First-principles data

cristobalite-type germanium(IV) oxide (101) surface [P4₁2₁2], 12.3 Å thick by HSE06 => average nearest-neighbour interatomic distance 1.755 Å, film thickness measured between the outermost atomic centers 9.049 Å, minimum atomic pair distance r_min 1.724 Å
AlRu₃Ta₄ (110) surface [P4/mmm], 8.5 Å thick by r²SCAN => average nearest-neighbour interatomic distance 2.620 Å, film thickness measured between the outermost atomic centers 6.938 Å, minimum atomic pair distance r_min 2.493 Å
NbNi3 [P63/mmc], (0001) surface, 6.4 Å film by r²SCAN => average nearest-neighbour interatomic distance 2.515 Å, film thickness measured between the outermost atomic centers 4.143 Å, minimum atomic pair distance r_min 2.482 Å
As₂Ca₂Ra (112̄0) surface [P3̄m1], 9.7 Å thick by HSE06 => average nearest-neighbour interatomic distance 2.990 Å, film thickness measured between the outermost atomic centers 7.211 Å, minimum atomic pair distance r_min 2.871 Å
Co₆Nb₄Ta₃ (101̄1) surface [R3̄m], 8.4 Å thick by PBEsol => average nearest-neighbour interatomic distance 2.486 Å, film thickness measured between the outermost atomic centers 7.535 Å, minimum atomic pair distance r_min 2.358 Å
ordered Mg₀.₅Zn₀.₅Sc (110) surface [P4/mmm], 7.0 Å thick by r²SCAN => average nearest-neighbour interatomic distance 2.893 Å, film thickness measured between the outermost atomic centers 4.699 Å, minimum atomic pair distance r_min 2.807 Å
AgCrSrTe₃ (010) surface [P2₁/m], 8.4 Å thick by r²SCAN => average nearest-neighbour interatomic distance 2.774 Å, film thickness measured between the outermost atomic centers 7.914 Å, minimum atomic pair distance r_min 2.612 Å
Cu₅PtSc₆ (010) surface [Cmmm], 20.5 Å thick by r²SCAN => average nearest-neighbour interatomic distance 2.733 Å, film thickness measured between the outermost atomic centers 18.47 Å, minimum atomic pair distance r_min 2.636 Å